Simulation summary

- orthorhombic Sc4Sb3Se [Pmm2, orthorhombic], point defect Te_Se, 1 in 4: r2SCAN+SOC density of states within about 0.4 eV of the Fermi energy 0.377 states/eV per atom
- hexagonal TiS (titanium(II) sulfide) [P-6m2, hexagonal], point defect Mo_Ti, 1 in 18: SOGGA density of states within about 0.4 eV of the Fermi energy 0.392 states/eV per atom
- trigonal Ga4NP2Sb [P3m1, trigonal], point defect v_Ga^× (next to 3 P), 32-atom cell: r2SCAN+SOC density of states within about 0.4 eV of the Fermi energy 0.131 states/eV per atom
- hexagonal InZr4C2Se [P-6m2, hexagonal], point defect v_C^×, 32-atom cell: HSE06 hybrid DFT density of states within about 0.4 eV of the Fermi energy 0.285 states/eV per atom